| compound | space group | system | theory | remark | result |
|---|---|---|---|---|---|
| cleavage of the Ge–Ge bond in GeF3-GeH3 (Ge cluster model) by F⁻ in aqueous solution | - | 3 additional explicit water molecules, 1 M etchant, associative mechanism | r2SCAN-D4/SMD//B3LYP-D4 | this method missed its lab check | G(reactant complex) − G(separated reactants) at 25 °C 33.1 kJ/mol; ΔG of the first intermediate (adduct) vs. separated reactants at 25 °C -15.3 kJ/mol; G(TS2) − ΣG(isolated reactants) for the Ge–O bond-forming step at 25 °C -0.4 kJ/mol; Gibbs free energy of the second intermediate (adduct) relative to the separated reactants at 25 °C -8.3 kJ/mol; Gibbs energy of the third transition state relative to the separated reactants (Ge-Ge breaks and H transfer, 25 °C) 112.7 kJ/mol; INT3 free energy at 25 °C referenced to infinitely separated reactants (after bond scission, with a new group on the reaction center) 104.4 kJ/mol |
| low-density amorphous InGaZnO4 (4.75 g/cm³) | - | Zn atom (bonded to 3 O; to 4 O without the defect; 3.05 Å from the defect) at an O vacancy holding one H (charge -1; as H on metal; the missing O was bonded to 1 In and 3 Zn; nearest metals Zn at 1.7 Å, In at 2.0 Å, Zn at 2.3 Å, Zn at 3.1 Å and Zn at 3.2 Å) | DFT (r2SCAN) | such values missed their lab check; a learned potential made the glass; it may ionize in a larger cell; metals trap two of the electrons, and in HSE06 such forms are almost never as stable as charge +1 | C_Q (e²qQ/h) of ⁶⁷Zn 48.9 MHz; EFG tensor asymmetry 0.66 |
| vacancy-compensated Sc-doped Pca2₁ HfO2, Sc on 6.25% of cation sites and vacancies on 1.56% of O sites | - | (001) film, equibiaxial strain 0%, one SQS realization, cell contents Hf30Sc2O63 | r2SCAN+rVV10 | not checked against measurements | unit-cell dimension a 5.224 Å; lattice parameter b 5.019 Å; cell length c 5.055 Å |
| α-cristobalite SiO2(101) slab terminated by 4.9 single Si–OH groups per nm² of surface | - | etch step (*O)3SiF + PF5(g) → (*O)2SiF2 + *OPF4 (PF5 breaking the Si-O back bond), cell area 1.63 nm² | HSE06-D3(BJ)//r2SCAN+rVV10 | - | theoretical electronic gap of the starting thin slab model, counting surface states 7.75 eV; highest occupied level of the slab relative to the vacuum level before reaction -9.15 eV; slab LUMO energy vs. vacuum before the reaction step -1.40 eV; theoretical energy gap Eg of the thin slab with its surface states at the transition state 7.66 eV; theoretical HOMO–LUMO gap of the thin slab with the reaction products adsorbed, including surface states 7.78 eV |
| vacancy-compensated Eu-doped HfO2 (monoclinic, P21/c) with 12.5% Eu on cation sites and 3.12% vacancies on O sites | - | no applied stress, one SQS realization with cell contents Hf28Eu4O62 | DFT (r2SCAN) | not checked against measurements | mean electronic dielectric constant 4.46 |
| W adatom on Re(0001) | - | - | RPBE | the same calculation in r2SCAN+rVV10 missed its lab check on barriers | surface migration energy by the hopping mechanism, easiest direction 0.366 eV |
| B2 YMg | Pm-3m | r2SCAN-optimized geometry | r2SCAN + SOC | - | ρ₀λ product (constant mean free path approximation) 12.0 ×10⁻¹⁶ Ω m² |
| polar o-Hf0.5Zr0.5O2 with 3.12% of the cations replaced by Ce | - | no applied stress, one SQS realization with cell contents Zr16Hf15CeO64 | hybrid DFT (HSE06) | not checked against measurements | theoretical bandgap (counting any defect levels) 4.2 eV |
| HfZrO4 | Pc | N on O's site, polar orthorhombic phase, Hf and Zr in alternate (001) planes, charge 0, spin 1/2, on the O site with 2 Hf and 1 Zr at a mean 2.11 Å, about C1 symmetry, nucleus: Hf with 6 O at 2.04 to 2.24 Å and 1 N at 2.18 Å, 2.18 Å from the atom with the most spin | DD-PBE0 on HSE06 geometries | this charge is never the stable one | net spin within the atom's Voronoi cell -0.005 electrons |
| amorphous In-Ga-Zn oxide (In:Ga:Zn = 1:2:1) | - | Zn atom (bonded to 4 O at 1.87 to 2.26 Å), defect-free, quenched sample 4 | r2SCAN with semicore states | such values missed their lab check; a learned potential made the glass | C_Q (e²qQ/h) of ⁶⁷Zn 41.0 MHz |
| one H sitting in an O vacancy of amorphous In-Zn oxide having In:Zn = 5:1 | - | q = -1, d(H–In) = 1.82 Å, d_min(H···O) = 2.61 Å | DFT (r2SCAN) | a learned potential made the glass; this method's wavenumbers just missed their lab check | top harmonic frequency among the H vibrations 1430 cm⁻¹; H Bader charge -0.47 e |
| bare monoclinic HfO2(001) | - | C atom (bonded to 2 C and N) of intact adsorbed aniline, coverage 0.95 per nm² | PBEsol ΔSCF on r2SCAN+rVV10 geometries | its lab check passed, but had no case like this; the surface is metastable, as it has a lower form | binding energy Eb of the carbon 1s level with respect to the vacuum level of the surface without adsorbates (calibrated to one measured line) 291.52 eV |
| gas-phase ion-pair formation e⁻ + MeNHNH2 → CH3NNH2⁺ + H⁻ + e⁻ | - | parent molecule: methylhydrazine | PBE0-D3(BJ)//ωB97X-D3(BJ) | not checked against measurements | thermodynamic threshold (T = 0 K) 9.64 eV |
| nitrided SiO2 on the (0001) and (000-1) faces of 4H-SiC | - | O atom (bonded to 3 Si at 1.75 to 1.83 Å; 4.5 Å from the defect's centre; 3.3 Å into the amorphous SiO2 from the interface at the Si face (0001) of 4H-SiC) at an O vacancy (charge +2; 5.4 Å into the amorphous SiO2 from the interface at the Si face (0001) of 4H-SiC) in a stack | r2SCAN ΔSCF on HSE06 geometries | atoms' shifts narrowly missed their lab check; one small model of the interface; atoms move off their sites | O 1s CLS vs. mean BE inside defect-free a-SiO2 2.73 eV |
| the gas-phase dissociation HSCH2CH2SH⁺ → CH2SH⁺ + CH2SH | - | parent molecule: 1,2-ethanedithiol | ωB97M-V//ωB97X-D3(BJ) | not checked against measurements | ΔE_diss(0 K) 2.24 eV |
| gaseous In(SiMe3)Cl2 | - | name: dichloro(trimethylsilyl)indium | binary-encounter-Bethe (BEB) theory on Hartree-Fock orbitals with an ωB97M-V threshold | not checked against measurements | maximum total electron-impact ionization cross section 21.3 Å²; peak position of the electron-impact ionization cross section 72 eV |
| the gas-phase reaction Al(C2H5)2Br → Al(C2H5)Br + C2H5 | - | - | a collision-limit estimate on ωB97M-V//PBE0-D3(BJ) with Lindemann falloff | not checked against measurements | log10 of the upper-bound rate coefficient in s⁻¹ (300 °C, 100 Pa N2 buffer gas) -9.4 |
| gaseous AlClBr⁻ | - | singlet, anion of: bromochloroaluminium | ωB97X-D3(BJ) | - | r(Al-Cl) 2.262 Å; r(Al-Br) 2.463 Å; Br-Al-Cl bond angle 98 deg |
| HCOOH adsorbed on AlN(0001), with NH2 on three in four of the top Al atoms and NH3 on the rest | - | coverage 1.00 per nm², reacted: split into CHO2 (unbound) and H (on N), 1 O-H bond opened | RPBE-D3//r2SCAN+rVV10 | not checked against measurements; the slab has an unscreened polarization field; other products may be lower | adsorption energy with surface reaction, referenced to the gas-phase molecule (exothermic negative) -0.88 eV |
| conversion of [MoO2(C2H4NO2)(OH)(H2O)] to [MoO2(C2H4NO2)(C2H5NO2)(OH)] in water with uptake of C2H5NO2 and release of H2O | - | ligand, in any protonation state: glycinate | ωB97M-V/SMD//B3LYP-D4 with 12 explicit outer waters | not checked against measurements, and ωB97M-V/SMD's mean absolute error on binding constants is 1.8 log units | base-10 logarithm of the equilibrium constant at 25 °C 1.1; standard reaction free energy ΔG° at 25 °C -6.4 kJ/mol |
| wurtzite BeO | P63mc | H interstitial | r2SCAN with HSE06 band edges | the host's gap may be too narrow | (+/-) defect level above the top of the valence band 5.54 eV; (+/-) defect level below the bottom of the conduction band 4.03 eV |
| amorphous Ga-Zn mixed oxide with a molar Ga-to-Zn ratio of 1:1 | - | O atom (bonded to 2 Ga and 2 Zn at 1.84 to 2.18 Å), pristine, quenched model 2 | r2SCAN with semicore states | such values missed their lab check; a learned potential made the glass | ¹⁷O quadrupolar coupling constant C_Q 3.40 MHz |
| Al(Me-AMD)(CH3) adsorbed on Al/Co-terminated CoAl(110) | - | Me-amd: N,N'-dimethylacetamidinate | RPBE//rev-vdW-DF2 | the same calculation in rev-vdW-DF2 missed its lab check | formation energy ΔEf with respect to solid aluminum and gaseous CH4, NH3 and H2 4.51 eV |
| reaction WCl5* + H* → WCl4* + HCl* on the W(110) surface | - | - | rev-vdW-DF2 | this method missed its lab check; the barrier may be far too high, as the path may not begin at the reactant's lowest pose; only an estimate, as no saddle converged | energy barrier measured from the isolated adsorbed reactants 2.32 eV |